DFT results

rev-vdW-DF2//r²SCAN+rVV10 run on (110) facet of MgF2, ligand transfer F* + Si(CH3)4 → CH3* + SiF(CH3)3, which hands CH3 to a top Mg atom (originally bonded to 5 F), 1.58 nm² cell (remark: not checked against measurements; the ligand ends on another atom) finished: E_rxn, isolated reactants to isolated products = 1.37 eV, product desorption energy = 0.32 eV
r²SCAN-D4//ωB97X-D3(BJ) run on SBr2 + O⁻ channel of DEA to gaseous SOBr2 (remark: not checked against measurements) finished: thermodynamic energy threshold E_thr at 0 K = 3.06 eV
ωB97M-V//ωB97X-D3(BJ) run on gaseous SbH2(SiMe3), name: dihydrido(trimethylsilyl)antimony (remark: not checked against measurements) finished: VIE = 8.48 eV, AIE = 7.81 eV
BEEF-vdW on rescaled rev-vdW-DF2 geometries run on Sb in place of one Ir atom 0.8 Å below the Si-terminated IrSi(011) surface, axes b < a < c, Sb relaxes off the site (remark: the same calculation in rev-vdW-DF2 missed its lab check on pure metals; metastable, as the impurity lies lower away from the site; reference state: a whole plane shifted sideways, so it may depend on the slab's size; reference state: metastable, as a structure with a displaced host atom lies lower) finished: segregation energy E_seg with respect to the same type of site at a depth of 3.5 Å (negative if this site is favoured) = -2.11 eV
transition-state theory on HSE06-D3(BJ)//r²SCAN+rVV10 run on a-SiO2 slab with 4.1 surface OH per nm², reaction O-[C3H9Si]* + InCp → O-In* + [C3H9Si]C5H5 (InCp = (cyclopentadienyl)indium) at a full inhibitor layer of (dimethylamino)trimethylsilane (bound by SiMe3(NMe2) + H* → SiC3H9* + C2H7N; 2.8 per nm²), 1.45 nm² cell, gas at 10 Pa (remark: not checked against measurements; one patch of a glass that a learned potential made; the slab has a lower form; with estimated vibrations) finished: log10(net TOF / s⁻¹) at 150 °C, without competing reactions = -24.0, log10(net TOF / s⁻¹) at 250 °C, without competing reactions = -19.2, log10(net TOF / s⁻¹) at 350 °C, without competing reactions = -16.0
ωB97X-D3(BJ) run on gaseous BFI⁻, singlet, anion of: fluoroiodoboron finished: ZPVE = 0.103 eV
r²SCAN run on hexagonal Ru in P63/mmc, substitutional Pd on the Ru site at the maximum of the generalized stacking fault energy (GSFE) curve for 1/3[-12-10] slip on the (10-10) plane (remark: not checked against measurements; the reference site may not be converged) finished: segregation energy at the site closest to the fault plane (negative = bound) = -0.344 eV
LAK on r²SCAN geometries run on amorphous oxide with a metal composition of In:Ga:Zn = 2:1:3, O atom (bonded to 1 In and 2 Zn; 2.94 Å from the defect) at interstitial H (charge -1; as H on metal; nearest metals Ga at 1.7 Å, Zn at 2.0 Å, Zn at 2.4 Å, Zn at 2.8 Å and Zn at 3.2 Å) (remark: such values missed their lab check; a learned potential made the glass; usually not the lowest form at this charge) finished: ¹⁷O C_Q = 4.16 MHz
LAK ΔSCF on r²SCAN geometries run on low-density amorphous InGaZnO4 (4.75 g/cm³), Ga atom (with a share of the trapped electrons; neighbours O at 1.85, 1.88 and 2.02 Å; nearest metal In at 2.88 Å; 1.4 Å from the defect) at an O vacancy (charge 0; the missing O was bonded to 2 In and 1 Ga; nearest metals Ga at 1.4 Å, In at 1.7 Å, In at 2.3 Å, Ga at 3.3 Å and Zn at 3.8 Å) (remark: not checked against measurements; a learned potential made the glass) finished: Ga 2p BE shift vs. mean Ga BE of the defect-free film = -0.27 eV
B2GP-PLYP-D3(BJ)//ωB97X-D3(BJ) run on the gas-phase dissociative electron attachment e⁻ + ZrCl3(acac) → ZrCl2(acac) + Cl⁻, acac: acetylacetonato (remark: not checked against measurements) finished: thermodynamic energy threshold E_thr at 0 K = 0.79 eV
HSE06-D3//r²SCAN+rVV10 run on atomic F adsorbed on amorphous HfO2 with 6.7 F per nm², coverage 0.84 per nm² (remark: not checked against measurements; one small patch, and a learned potential made the glass; the surface is metastable, as it has a lower form) finished: energy of adsorption, negative when adsorption is favorable = -2.55 eV, E_ad referenced to 0.5 F2 = -1.78 eV
transition-state theory on RPBE//r²SCAN+rVV10 run on H-terminated Si0.5Ge0.5(100)-(2×1) with one H per dimer atom, etch step (*Ge)2(*GeH)SiH + H2O(g) → (*Ge)(*GeH)SiH(OH) + *GeH (H2O breaking the Si-Ge back bond), at the Si that starts bonded to H at 1.49, Ge at 2.38, Ge at 2.39 and Ge at 2.45 Å, whose 2.39 Å bond breaks, 1.22 nm² cell (remark: r2SCAN+rVV10 missed its lab check on barriers; one random arrangement of the alloy) finished: log10 of the rate of passage through the TS in s⁻¹ per free site from the gas-phase reactant at 1 Torr and 25 °C = -23.6, log10 of the rate of passage through the TS in s⁻¹ per free site from the gas-phase reactant at 1 Torr and 250 °C = -12.5, log10 of the rate of passage through the TS in s⁻¹ per free site from the gas-phase reactant at 1 Torr and 600 °C = -6.5
rev-vdW-DF2 run on SiCl3CH3(ads) on TiSi(210) (Si-term., b < c < a) finished: change in zero-point energy upon adsorption = 0.01 eV, net atoms-in-molecules (AIM) charge of the adsorbate = -0.08 e, ΔWF on adsorption, 0.97 nm² per adsorbate = -0.52 eV, upper end of the adsorbate's harmonic vibrational spectrum = 3036 cm^-1
ωB97M-V//PBE0-D3(BJ) run on gas-phase reaction GaMe2Et → GaHMe2 + C2H4 (remark: this method missed its lab check) finished: ΔH‡ (298 K), one step = 149.5 kJ mol⁻¹, activation Gibbs energy ΔG‡ at 298 K and 1 bar for a single step = 158 kJ mol⁻¹, activation Gibbs energy ΔG‡ at 500 K and 1 bar for a single step = 161 kJ mol⁻¹, activation Gibbs energy ΔG‡ at 700 K and 1 bar for a single step = 164 kJ mol⁻¹
r²SCAN+rVV10 run on amorphous Si3N4 with 4.3 NH2 and 4.3 NH per 100 Å² of surface, Mo(CO)6 adsorbed on a full inhibitor layer of butanal (bound by butanal → C4H8O*; 0.9 per nm²), 1.16 nm² cell (remark: not checked against measurements; one patch of a glass that a learned potential made; the slab has a lower form) finished: molecular E_ads, negative for exothermic adsorption = -0.59 eV
HISS run on amorphous indium gallium zinc oxide (In:Ga:Zn = 4:1:1 in atomic ratio) with interstitial hydrogen, 174-atom sample no. 2 (remark: a learned potential made the glass; the activation energy is too high, to judge by measurements; the highest saddle's energy is only estimated) finished: long-range diffusion barrier relative to the most stable site, q = +1 = 1.41 eV
LAK ΔSCF on r²SCAN geometries run on amorphous In-Zn oxide (In:Zn = 1:2), O atom (of those within 4 Å) whose 1s level changes most at an O vacancy holding one H (charge +1) (remark: not checked against measurements; a learned potential made the glass; without the cell's charged background, about 0.2 eV higher per unit of positive charge; some sites include a lasting rearrangement of the glass) finished: site-averaged O 1s CLS (6 sites, site BE minus mean O BE in the defect-free film) = 0.12 eV, shift in O 1s core-electron binding energy (ΔCEBE) from the O average of the film without defects, minimum of 6 sites = -0.16 eV, O 1s core-level binding energy shift relative to the O average in the defect-free film (maximum over 6 sites) = 0.38 eV
r²SCAN+rVV10 run on bare NiSi(010), in the setting Pnma, whose b is the shortest axis, C atom (in C3NiO3; bonded to O and Ni; one of 2 alike) of reacted Ni(CO)4 (split into C3NiO3 (on Ni and Si) and CO (on Ni)), coverage 0.89 per nm² (remark: the thin slab distorts; the surface is metastable, as it has a lower form; other products may be lower) finished: length of the C–O bond = 1.14 angstrom, length of the C–Ni bond = 1.79 angstrom, height along the surface normal, measured from the adsorbate-free slab's topmost heavy atom = 2.9 angstrom
a collision-limit estimate on ωB97M-V//PBE0-D3(BJ) run on the gas-phase reaction SnMe3Et → SnMe2Et + Me (remark: not checked against measurements) finished: log10 k_∞ (s⁻¹), upper bound, 200 °C = -14.1, log10 k_∞ (s⁻¹), upper bound, 300 °C = -8.5, log10 k_∞ (s⁻¹), upper bound, 400 °C = -4.5
r²SCAN-D4//ωB97X-D3(BJ) run on SnHBr2 + Br⁻ channel of DEA to gaseous SnHBr3 (remark: not checked against measurements) finished: thermodynamic energy threshold E_thr at 0 K = -0.22 eV
r²SCAN+rVV10 run on Si(100)-(2×1), with one F on each dimer atom, etch step (*Si)2SiF2 + H2O(g) → (*Si)SiF2(OH) + *SiH (H2O breaking the Si-Si back bond; once the site has reacted with 1 F2), 1.18 nm² cell finished: ZPE(TS) − ZPE(adsorbed reactant) = 0.00 eV, zero-point energy correction to the TS energy with respect to the isolated reactants = 0.08 eV, zero-point energy correction to the adsorption energy prior to reaction = 0.08 eV, ΔE_ZPE for forming the product from the separated reactants = 0.02 eV
r²SCAN run on monolayer GeSe in the SnS structure, at +2% strain along the zigzag axis with the other axis held, in a form with the polar displacement turned along the zigzag axis, on the polar form's lattice (remark: not checked against measurements) finished: relative energy E_rel with the polar configuration as reference = 674.58 meV per 4-atom cell
HSE06 + Boltzmann transport with a constant relaxation time run on orthorhombic Nb4V2Si5 in Ibam, r2SCAN structure, axes c < a < b (remark: the same calculation in r2SCAN missed its lab check on Hall coefficients for a constant mean free path; a component's sign depends on the scattering that is assumed) finished: ordinary Hall coefficient for B ∥ a and ω_cτ ≪ 1 at 295 K (R_H < 0 for electrons) = -2.61 ×10⁻¹⁰ m³/C, ordinary R_H (B ∥ b, B → 0, 295 K) = -3.69 ×10⁻¹⁰ m³/C, weak-field ordinary Hall constant at 295 K for a c-axis field (positive if hole-like) = 1.44 ×10⁻¹⁰ m³/C, directional mean of the ordinary Hall coefficient for ω_cτ ≪ 1 at 295 K (R_H < 0 for electrons) = -1.62 ×10⁻¹⁰ m³/C
r²SCAN ΔSCF on r²SCAN+rVV10 geometries run on (NH2 + H)/AlN(10-10) (one Al-NH2 bond per top Al, one N-H bond per top N), C atom (in C2H7AlN; bonded to 3 H and C) of the adsorbed product of the step N-AlEt2* + NH3 → N-AlEt(NH2)* + C2H6 (earlier: AlEt3 monomer binds at N-H and loses Et as C2H6), coverage 1.08 per nm² (remark: its lab check passed, but had no case like this; the product may have lower forms) finished: C 1s core ionization energy (relative to the vacuum level of the surface with no adsorbate, calibrated using one experimental peak) = 289.17 eV